First-principles data

An O atom (bonded to 1 In and 2 Ga; 3.73 Å from the defect) at interstitial H (charge -1; as a hydroxyl; nearest metals Ga at 2.4 Å, Ga at 2.5 Å, Ga at 2.8 Å, In at 2.9 Å and In at 3.2 Å) in amorphous In-Ga-O with In:Ga = 1:2 was studied in LAK on r²SCAN geometries (remark: such values missed their lab check; a learned potential made the glass; metals trap two of the electrons, and in HSE06 such forms are almost never as stable as charge +1; includes a lasting rearrangement of the glass), where its quadrupole coupling C_Q of ¹⁷O equals 4.48 MHz.
An O atom (bonded to 2 In and 2 Zn; 3.14 Å from the defect) at an O vacancy holding one H (charge +1; as H on metal; the missing O was bonded to 3 In and 1 Zn; nearest metals In at 2.0 Å, In at 2.3 Å, Zn at 2.6 Å, In at 2.7 Å and In at 3.6 Å) in amorphous In-Zn-O with In:Zn = 1:3 was studied in r2SCAN (remark: not checked against measurements; a learned potential made the glass; without the cell's charged background, about 0.2 eV higher per unit of positive charge; with the core hole its sign may differ), where its initial-state O 1s binding-energy shift (relative to its element's mean in the defect-free film) equals 0.01 eV and its initial-state O 1s binding-energy shift (relative to the same atom without the defect) equals 0.05 eV.
Within rev-vdW-DF2, solid Zr(C6H6NO)2(OtBu)2 (C6H6NO has SMILES [O-]Cc1ccccn1) (molecular solid, space group: P21/c, formula units per primitive cell: 8, packing: hypothetical, from the Ti analog) is found to have a mean Zr-O bond length of 2.021 Å, a mean Zr-N bond length of 2.410 Å, a shortest intermolecular O-H contact of 2.26 Å, a shortest intermolecular C-H contact of 2.54 Å, a shortest intermolecular H-H contact of 2.04 Å and a shortest intermolecular Zr-C contact of 4.26 Å.
Within transition-state theory on rev-vdW-DF2//r²SCAN+rVV10, the reaction O-H* + SiMe4 → O-SiMe3* + CH4 (first ligand exchange) on a-SiO2 at a surface coverage of 4.1 OH/nm² (A_cell = 1.45 nm²) (remark: r2SCAN+rVV10 missed its lab check on barriers; one patch of a glass that a learned potential made; the reference surface relaxed to a lower form) is found to have a log10 of the rate constant of crossing the barrier in s⁻¹ (from the adsorbed state, 300 °C) of 1.3 and a log10 of the rate constant of crossing the barrier in s⁻¹ (from the adsorbed state, 400 °C) of 3.1.
A surface Ga atom (bonded to 3 O, and to Cl of the adsorbate; 0.1 Å above the adsorbate-free surface's top heavy atom; Ga-O 1.77 to 1.91 Å, Ga-adsorbate Cl 2.30 Å; one of 2 alike) beside reacted ZrCl4 (split into Cl3Zr (on Ga and O) and Cl (on Ga)) on bare β-Ga2O3 (010) surface (θ = 0.73 nm⁻²) was studied in PBEsol ΔSCF on r²SCAN+rVV10 geometries (remark: its lab check passed, but had no case like this; the surface is metastable, as it has a lower form; other products may be lower), where its core-level Ga 2p3/2 binding-energy shift (relative to the substrate's own line) equals 0.13 eV.
An O atom (bonded to 4 In; 3.55 Å from the defect) (the higher in shift of 2 such) at interstitial H (charge +1; as a hydroxyl; nearest metals In at 2.4 Å, In at 2.4 Å, In at 2.8 Å, In at 2.9 Å and In at 2.9 Å) in amorphous In-Ga-O with In:Ga = 3:1 was studied in r2SCAN (remark: not checked against measurements; a learned potential made the glass; without the cell's charged background, about 0.2 eV higher per unit of positive charge; with the core hole its sign may differ), where its initial-state O 1s binding-energy shift (relative to its element's mean in the defect-free film) equals 0.71 eV and its initial-state O 1s binding-energy shift (relative to the same atom without the defect) equals 0.21 eV.
the gas-phase dissociation Cr(C2Me2)(CO)4 → Cr(CO)4 + MeC≡CMe (C2Me2: 2-butyne) was studied in r²SCAN-D4//ωB97X-D3(BJ) (remark: not checked against measurements), where its bond dissociation energy at 0 K equals 2.18 eV.
Ir(EtCp)(CO)2 adsorbed on Ir(111) precovered with 7.4 O per nm² (slab cell with a surface area of 1.61 nm²) was studied in optB88-vdW//rev-vdW-DF2 (remark: the same calculation in rev-vdW-DF2 missed its lab check on clean surfaces; an adsorbate's ring lies on the surface, and has nearly left its metal), where its change in adsorption energy from the clean surface (positive if weaker) equals 1.67 eV.
gaseous SiH2(SMe) (name: dihydrido(methanethiolato)silicon) was studied in G0W0@ωB97X-D3(BJ)//ωB97X-D3(BJ) (remark: not checked against measurements), where its binding energy of occupied level 7 (counted from the highest, with levels of like energy grouped) equals 13.4 eV, its binding energy of occupied level 8 (counted from the highest, with levels of like energy grouped) equals 15.3 eV, its binding energy of occupied level 9 (counted from the highest, with levels of like energy grouped) equals 16.8 eV, its binding energy of occupied level 10 (counted from the highest, with levels of like energy grouped) equals 17.3 eV, its binding energy of occupied level 11 (counted from the highest, with levels of like energy grouped) equals 21.0 eV and its binding energy of occupied level 12 (counted from the highest, with levels of like energy grouped) equals 24.5 eV.
Within HSE06, a B-on-Si substitution neighboring a N-on-O antisite in disilicon dinitride oxide (Cmc2_1) (charge 0, spin 1, about C1 symmetry, nucleus: Si with 4 N at 1.70 to 1.80 Å, 1.8 Å from the atom with the most spin) is found to have a net spin on the atom (in its Voronoi cell) of 0.005 electrons, a net s spin on the atom (in its PAW sphere) of -0.005 electrons, a net p spin on the atom (in its PAW sphere) of -0.014 electrons and a net d spin on the atom (in its PAW sphere) of 0.008 electrons.
As on N's site next to interstitial N in wurtzite GaN (P63mc) (net spin 0 μB at charge +1 and 1 μB at charge 0, in a metastable form at charge +1) was studied in HSE06 (remark: the pair isn't bound at some charges), where its transition level above valence band (+1/0) equals 1.49 eV and its transition level below conduction band (+1/0) equals 1.72 eV.
An O atom (neighbours Ga at 1.88 Å (which has 4 O), Ga at 1.98 Å (4 O), In at 2.04 Å (5 O)) in underdense amorphous InGaZnO4 of density 5.53 g/cm³ (pristine structure from quench run 6, 1 eV line broadening, absolute energy scale set by the measured peak of ZnO) was studied in r²SCAN with a full core hole (remark: not checked against measurements; a learned potential made the glass), where its peak cross-section of the O K-edge absorption (1st of 3 peaks) equals 1.06 Mb, its peak cross-section of the O K-edge absorption (2nd of 3 peaks) equals 0.84 Mb and its peak cross-section of the O K-edge absorption (3rd of 3 peaks) equals 0.44 Mb.